Calculated properties

r2SCAN gives a sheet of MoSTe (+1% uniaxial strain along a shortest lattice vector) (remark: doubtful) an E_vac − E_CBM of 5.04 eV.
LDA predicts that a two-dimensional crystal of BiSbTe3 (in-plane ε_xx = ε_yy = +1.6%) has an E_vac − E_CBM of 4.81 eV.